We ran hybrid DFT (HSE06) on sellaite (MgF2) (at the r²SCAN equilibrium geometry) and found that its theoretical energy band gap is 9.4 eV. In the lab, it shows a band gap of 12.0 eV.

We ran optB86b-vdW on Bi2O2Se [I4/mmm, tetragonal] and found that its theoretical energy band gap is 0.4 eV.